the reaction SiH3OC(CH3)(CHC(CH3)(O))* → acac* + SiH3* on Ru(0001), acac: acetylacetonate by harmonic transition-state theory on r2SCAN+rVV10//rev-vdW-DF2 (remark: the same calculation in rev-vdW-DF2 missed its lab check on barriers; it probably has a faster way to split; only an estimate, as no saddle converged; a reactant or product has no intact minimum) → log₁₀(k_−1/s⁻¹), reverse step, per site with θ = 1 for each reacting adsorbate, T = 300 °C 4.1
the gas-phase reaction Ru(EtCp)(dmpd) + SiH(NH2)3 → RuH(dmpd) + Si(NH2)3(cyclo[C(CH2CH3)CHCHCHCH]), second reactant: a molecular model of a hydride on nitride; surface modeled: silicon nitride; dmpd: 2,4-dimethylpentadienyl by transition-state theory with Eckart tunneling on ωB97M-V//ωB97X-D3(BJ) (remark: not checked against measurements; in ωB97M-V at 300 °C it's limited by the products' separation, so only an upper bound; another of the model's groups binds in the highest saddle, which may lie too low) → log₁₀ of the rate coefficient in cm³ molecule⁻¹ s⁻¹ at 100 °C in the high-pressure limit -49.5, log₁₀ of the rate coefficient in cm³ molecule⁻¹ s⁻¹ at 200 °C in the high-pressure limit -40.7, log₁₀ of the rate coefficient in cm³ molecule⁻¹ s⁻¹ at 300 °C in the high-pressure limit -35.0, log₁₀ of the rate coefficient in cm³ molecule⁻¹ s⁻¹ at 400 °C in the high-pressure limit -31.5